Simulation summary

According to transition-state theory on r2SCAN+rVV10, the reaction SiH3(g) + Cl* → SiH3Cl(g) (abstraction by a radical) at a surface Si atom on chlorine-covered silicon (110) surface (1.25 nm² cell) (remark: this method missed its lab check on barriers; a barrierless path may exist; includes the strain of a crowded layer) has a log10(rate/s⁻¹) per free site from the gas at 1 Torr, 400 °C of 4.2, a log10(rate/s⁻¹) per free site from the gas at 1 Torr, 600 °C of 4.2, a log10(rate/s⁻¹) per free site from the gas at 1 Torr, 800 °C of 4.3 and a log10(rate/s⁻¹) per free site from the gas at 1 Torr, 1000 °C of 4.4.

According to transition-state theory on ωB97M-V//r2SCAN+rVV10, the etch step (*NH)2(*O)SiF + H2O(g) → (*NH)(*O)SiF(OH) + *NH2 (H2O breaking the Si-N back bond; NH in place of two of the site's O neighbours) on α-cristobalite SiO2(101) with 4.9 single Si-OH groups per nm² (1.63 nm² cell) (remark: r2SCAN+rVV10 missed its lab check on barriers) has a log10(rate/s⁻¹) per free site, from the gas at 1 Torr and 25 °C of -13.3, a log10(rate/s⁻¹) per free site, from the gas at 1 Torr and 250 °C of -6.9, a log10(rate/s⁻¹) per free site, from the gas at 1 Torr and 600 °C of -3.4, a log10 k (k in s⁻¹) at 25 °C, starting from the adsorbed state of -11.5, a log10 k (k in s⁻¹) at 250 °C, starting from the adsorbed state of -1.4 and a log10 k (k in s⁻¹) at 600 °C, starting from the adsorbed state of 4.0.